Calculated properties

At the RPBE on r2SCAN geometries level, vacancy-mediated migration of nickel in HfC in Fm3̄m, cubic (substitutional on the C site, paired with V_C) (remark: the same calculation in r2SCAN missed its lab check) shows a Q at fixed vacancy concentration of 2.72 eV.

At the r2SCAN with HSE06 band edges level, interstitial Cu in Zn2SnO4 in P4122 (in the growth that favours it most, with chemical potentials relative to the elements of 0 eV for Cu) (remark: a lower state may be missing; an unsure finite-size correction; not checked against measurements) shows a formation energy at the VBM for charge state +3 of -2.46 eV.